formula, space group, theory, result
Fr2HfS3, Cmcm, r2SCAN+rVV10, number of electrons in occupied 5d states per Hf atom 2.7; number of electrons in occupied 3p states per S atom 4.9; occupied S 3p band center relative to the valence band maximum -1.53 eV
FrCuCl6, P-1, r2SCAN+rVV10, number of electrons in occupied 3d states per Cu atom 9.2; occupied Cu 3d band center relative to the valence band maximum -3.06 eV; number of electrons in occupied 3p states per Cl atom 5.3; occupied Cl 3p band center relative to the valence band maximum -2.02 eV
Na2BaPtH8, P-3m1, r2SCAN, number of electrons in occupied 5p states per Ba atom 6.0; occupied Ba 5p band center relative to the valence band maximum -12.71 eV; number of electrons in occupied 5d states per Pt atom 8.8; occupied Pt 5d band center relative to the valence band maximum -4.81 eV; number of electrons in occupied 1s states per H atom 1.4; occupied H 1s band center relative to the valence band maximum -3.38 eV
C14 Laves phase CsNa2, P63/mmc, r2SCAN, number of electrons in occupied 5p states per Cs atom 6.0; Cs 5p-band center vs. EF (occupied states) -10.88 eV
Mn2FeWO6, P1, r2SCAN+U, number of electrons in occupied 2p states per O atom 5.1; occupied O 2p band center relative to the valence band maximum -4.38 eV
Hf4TiPd, "P4/mmm, tetragonal", r2SCAN, number of electrons in occupied 5d states per Hf atom 3.1; Hf 5d-band center vs. EF (occupied states) -1.64 eV; number of electrons in occupied 3d states per Ti atom 2.8; Ti 3d-band center vs. EF (occupied states) -1.14 eV; number of electrons in occupied 4d states per Pd atom 9.2; Pd 4d-band center vs. EF (occupied states) -4.00 eV
V2WRh9, "P4/mmm, tetragonal", r2SCAN, number of electrons in occupied 3d states per V atom 3.7; V 3d-band center vs. EF (occupied states) -2.51 eV; number of electrons in occupied 5d states per W atom 4.7; W 5d-band center vs. EF (occupied states) -3.80 eV; number of electrons in occupied 4d states per Rh atom 8.2; Rh 4d-band center vs. EF (occupied states) -3.32 eV
ScAu2Ge, Cmcm, r2SCAN, number of electrons in occupied 3d states per Sc atom 1.8; Sc 3d-band center vs. EF (occupied states) -2.37 eV; number of electrons in occupied 5d states per Au atom 9.6; Au 5d-band center vs. EF (occupied states) -5.23 eV; number of electrons in occupied 4s states per Ge atom 1.6; Ge 4s-band center vs. EF (occupied states) -9.14 eV
Cr3GaC, "Pm-3m, cubic", r2SCAN, number of electrons in occupied 2p states per C atom 3.3; C 2p-band center vs. EF (occupied states) -4.87 eV
La2PdPt3Ge4, "P-4m2, tetragonal", r2SCAN, number of electrons in occupied 5d states per La atom 2.1; La 5d-band center vs. EF (occupied states) -2.78 eV; number of electrons in occupied 4f states per La atom 0.2; La 4f-band center vs. EF (occupied states) -2.18 eV; number of electrons in occupied 4d states per Pd atom 9.2; Pd 4d-band center vs. EF (occupied states) -3.42 eV
C2H6NO4RbS2, "P2_1/c, monoclinic", r2SCAN+rVV10, number of electrons in occupied 4p states per Rb atom 6.0; occupied Rb 4p band center relative to the valence band maximum -8.30 eV; number of electrons in occupied 2p states per C atom 3.4; occupied C 2p band center relative to the valence band maximum -4.44 eV; number of electrons in occupied 2p states per O atom 4.9; occupied O 2p band center relative to the valence band maximum -2.72 eV
ScRh6Ge4, "P-6m2, hexagonal", r2SCAN, number of electrons in occupied 3d states per Sc atom 1.7; Sc 3d-band center vs. EF (occupied states) -2.32 eV; number of electrons in occupied 4d states per Rh atom 8.4; Rh 4d-band center vs. EF (occupied states) -2.71 eV; number of electrons in occupied 4s states per Ge atom 1.4; Ge 4s-band center vs. EF (occupied states) -9.52 eV
BaZnPF, "P4/nmm, tetragonal", r2SCAN, number of electrons in occupied 5p states per Ba atom 5.9; occupied Ba 5p band center relative to the valence band maximum -12.88 eV; number of electrons in occupied 3d states per Zn atom 10; occupied Zn 3d band center relative to the valence band maximum -7.03 eV; number of electrons in occupied 3p states per P atom 4.8; occupied P 3p band center relative to the valence band maximum -2.19 eV
SrNpAs2, "R-3m, rhombohedral", r2SCAN+rVV10, number of electrons in occupied 6d states per Np atom 2.3; number of electrons in occupied 5f states per Np atom 4.0; Np 5f-band center vs. EF (occupied states) -0.63 eV; number of electrons in occupied 4s states per As atom 1.6; As 4s-band center vs. EF (occupied states) -9.50 eV; number of electrons in occupied 4p states per As atom 4.0
Cs3Rb2OsO6, "C2/m, monoclinic", r2SCAN, number of electrons in occupied 2p states per O atom 5.0; occupied O 2p band center relative to the valence band maximum -3.29 eV
BaSrCd2O2S2, P3m1, r2SCAN, number of electrons in occupied 5p states per Ba atom 6.0; occupied Ba 5p band center relative to the valence band maximum -10.65 eV; number of electrons in occupied 4d states per Cd atom 10; occupied Cd 4d band center relative to the valence band maximum -7.09 eV; number of electrons in occupied 2p states per O atom 5.4; occupied O 2p band center relative to the valence band maximum -0.92 eV
Ba2MgAg3Ga4, "P-4m2, tetragonal", r2SCAN, number of electrons in occupied 4p states per Ga atom 2.7; Ga 4p-band center vs. EF (occupied states) -1.92 eV
Eu2CuS3, "Pnma, orthorhombic", r2SCAN, number of electrons in occupied 5d states per Eu atom 1.6; number of electrons in occupied 4f states per Eu atom 6.6; Eu 4f-band center vs. EF (occupied states) -0.55 eV; number of electrons in occupied 3d states per Cu atom 9.6; Cu 3d-band center vs. EF (occupied states) -2.33 eV; number of electrons in occupied 3p states per S atom 4.7
C9H9NO3S, "P-1, triclinic", r2SCAN+rVV10, number of electrons in occupied 2p states per N atom 3.4; occupied N 2p band center relative to the valence band maximum -4.83 eV; number of electrons in occupied 3p states per S atom 1.5; occupied S 3p band center relative to the valence band maximum -7.30 eV
Nd2Rh2In, "P4/mbm, tetragonal", r2SCAN, number of electrons in occupied 5d states per Nd atom 2.1; Nd 5d-band center vs. EF (occupied states) -2.33 eV; number of electrons in occupied 4d states per Rh atom 8.5; Rh 4d-band center vs. EF (occupied states) -2.15 eV; number of electrons in occupied 5s states per In atom 1.2; In 5s-band center vs. EF (occupied states) -5.83 eV
Mn2RhSi, "F-43m, cubic", r2SCAN, number of electrons in occupied 3d states per Mn atom 5.7; Mn 3d-band center vs. EF (occupied states) -3.05 eV; number of electrons in occupied 4d states per Rh atom 8.5; Rh 4d-band center vs. EF (occupied states) -3.38 eV; number of electrons in occupied 3p states per Si atom 3.3; Si 3p-band center vs. EF (occupied states) -4.39 eV
V2O5, "P-1, triclinic", r2SCAN, number of electrons in occupied 3d states per V atom 2.9; occupied V 3d band center relative to the valence band maximum -3.29 eV; number of electrons in occupied 2p states per O atom 4.7; occupied O 2p band center relative to the valence band maximum -2.29 eV
La2Au4Sn3Ge, "P-4m2, tetragonal", r2SCAN, number of electrons in occupied 4p states per Ge atom 2.8; Ge 4p-band center vs. EF (occupied states) -3.41 eV
Sc6CoZn3, "P2_1/m, monoclinic", r2SCAN, number of electrons in occupied 3d states per Sc atom 2.0; Sc 3d-band center vs. EF (occupied states) -1.42 eV; number of electrons in occupied 3d states per Co atom 7.8; Co 3d-band center vs. EF (occupied states) -2.12 eV; number of electrons in occupied 3d states per Zn atom 9.9; Zn 3d-band center vs. EF (occupied states) -7.19 eV
Tb5Au2Sb, I4/mcm, r2SCAN, number of electrons in occupied 5p states per Sb atom 3.8; Sb 5p-band center vs. EF (occupied states) -3.02 eV
C14H15FN4O4, P-1, r2SCAN+rVV10, number of electrons in occupied 2p states per C atom 2.6; occupied C 2p band center relative to the valence band maximum -5.28 eV; number of electrons in occupied 1s states per H atom 0.7; occupied H 1s band center relative to the valence band maximum -5.85 eV; number of electrons in occupied 2p states per O atom 4.6; occupied O 2p band center relative to the valence band maximum -3.03 eV
CaYO2(O2), "Cm, monoclinic", r2SCAN, number of electrons in occupied 4d states per Y atom 1.2; occupied Y 4d band center relative to the valence band maximum -1.98 eV; number of electrons in occupied 2p states per O atom 4.6; occupied O 2p band center relative to the valence band maximum -2.42 eV
Ba5Ti2N6, "P-1, triclinic", r2SCAN, number of electrons in occupied 5p states per Ba atom 5.9; occupied Ba 5p band center relative to the valence band maximum -12.34 eV; number of electrons in occupied 3d states per Ti atom 2.5; occupied Ti 3d band center relative to the valence band maximum -1.76 eV; number of electrons in occupied 2p states per N atom 4.5; occupied N 2p band center relative to the valence band maximum -1.30 eV
orthorhombic LaGaO3, Pnma, r2SCAN, number of electrons in occupied 4p states per Ga atom 0.7; occupied Ga 4p band center relative to the valence band maximum -3.42 eV; number of electrons in occupied 2p states per O atom 4.9; occupied O 2p band center relative to the valence band maximum -1.75 eV
Ca2Pt3ZnGa4, "P-4m2, tetragonal", r2SCAN, number of electrons in occupied 5d states per Pt atom 9.1; Pt 5d-band center vs. EF (occupied states) -3.62 eV; number of electrons in occupied 3d states per Zn atom 9.9; Zn 3d-band center vs. EF (occupied states) -7.62 eV; number of electrons in occupied 4s states per Ga atom 1.3; Ga 4s-band center vs. EF (occupied states) -6.76 eV
K2Pa(PO4)2, "P-3, trigonal", r2SCAN, number of electrons in occupied 3p states per K atom 6.0; occupied K 3p band center relative to the valence band maximum -14.75 eV; number of electrons in occupied 6d states per Pa atom 1.3; occupied Pa 6d band center relative to the valence band maximum -7.18 eV; number of electrons in occupied 5f states per Pa atom 1.8; occupied Pa 5f band center relative to the valence band maximum -2.14 eV
Sr2IrPtIn4, "Amm2, orthorhombic", r2SCAN, number of electrons in occupied 5d states per Ir atom 8.3; Ir 5d-band center vs. EF (occupied states) -2.11 eV; number of electrons in occupied 5d states per Pt atom 9.2; Pt 5d-band center vs. EF (occupied states) -3.22 eV; number of electrons in occupied 5s states per In atom 1.3; In 5s-band center vs. EF (occupied states) -5.65 eV